{"compound": "isolated Ru adatom on Cu(100) with 25% Pt in the top layer", "method": "r2SCAN+rVV10", "remark": "the added element's arrangement is assumed", "distance to the closest Cu atom at the transition state for the easiest surface hop [Å]": 2.38, "perpendicular height at the transition state for the most favourable hop, referenced to the clean surface's highest atom [Å]": 1.94, "Bader charge in the transition state (TS) of the easiest hop [e]": 0.24, "absolute Hirshfeld spin moment of the adatom at the saddle point of the easiest hop [μB]": 2.79}
{"compound": "H at an interstitial site in amorphous In-Ga oxide (In:Ga = 1:1 at. ratio)", "system": "charge: -1, H–In bonds: 1.71 Å and 1.98 Å, nearest O to H: 2.24 Å", "method": "r²SCAN", "remark": "a learned potential made the glass; this method's wavenumbers just missed their lab check", "highest-frequency H vibrational mode (harmonic) [1/cm]": 1898, "QTAIM charge of H [e]": -0.36}
{"compound": "diamond cubic Si", "space_group": "No. 227", "system": "Ga_{Si}-C_{i} associate, net magnetization 0 μB (q = +1), 1 μB (q = 0), metastable geometry for q = 0", "method": "HISS", "remark": "it has rearranged away from the named sites", "generalized coordinate change ΔQ, charge states +1/0 [amu^½ Å]": 8.14, "peak atomic displacement for the +1/0 charge-state pair [Å]": 0.93}
{"compound": "amorphous InGaZnO4 quenched at 3 K/ps", "system": "O atom (bonded to 1 In and 2 Ga; 1.71 Å from the defect) at interstitial H (charge -1; as a hydroxyl; nearest metals Ga at 2.3 Å, Ga at 2.5 Å, In at 2.7 Å, In at 2.9 Å and Ga at 2.9 Å)", "method": "r²SCAN", "remark": "not checked against measurements; a learned potential made the glass; it may ionize in a larger cell; metals trap two of the electrons, and in HSE06 such forms are almost never as stable as charge +1; includes a lasting rearrangement of the glass; without the cell's charged background, about 0.2 eV higher per unit of positive charge; with the core hole its sign may differ", "ΔE_B(O 1s, initial state) with respect to the pristine-film O average [eV]": 0.85, "initial-state chemical shift of the O 1s XPS binding energy from the same atom's defect-free value [eV]": 0.24}
{"compound": "O-covered TiN(111) (1 ML O in the sites the next N layer would occupy), 1/3 of the O carrying H", "system": "reaction OH* + AcOH → OAc* + H2O (AcOH = acetic acid), supercell area of 0.93 nm²", "method": "RPBE//r2SCAN+rVV10", "remark": "not checked against measurements", "final-state energy with products adsorbed, relative to reactants at infinite separation [eV]": 0.25, "E(separated products) − E(separated reactants) [eV]": 0.60, "desorption energy E_des of the gas-phase product [eV]": 0.35}
{"compound": "RP-phase Sr2ZrO4", "system": "(001)-oriented film under 0% biaxial strain, space group P42/ncm, axes of the ideal Ruddlesden-Popper cell with a ≤ b", "method": "PBEsol on r2SCAN+rVV10 geometries", "remark": "not checked against measurements", "mean O Born charge Z* parallel to a [e]": -2.64, "bb component of the Born effective charge tensor averaged over O sites [e]": -2.64, "mean oxygen Born dynamical charge along c [e]": -2.56}
{"compound": "a-MgSiO3", "system": "reaction Mg-O + H2O → Mg-OH + H-O of one molecule with one Mg-O bond, at one 3.04 Å bond picked as typical, with the attacked Mg bonded to 5 O, and the leaving O to 2 Si at angles of 77° and 149° to the bond, before the molecule comes", "method": "r2SCAN+rVV10", "remark": "a learned potential made the glass", "Bader charge on the attacked Mg atom [e]": 1.72, "Bader charge of the leaving oxygen [e]": -1.64}
{"compound": "zincblende GaAs", "system": "point defect Ti_{i}, using elemental reference phases for the atomic chemical potentials", "method": "rev-vdW-DF2 with HSE06 band edges", "remark": "a lower state may be missing; not checked against measurements", "defect formation enthalpy with the Fermi energy at midgap [eV]": 1.76, "most stable charge state with the Fermi level at midgap [e]": 1}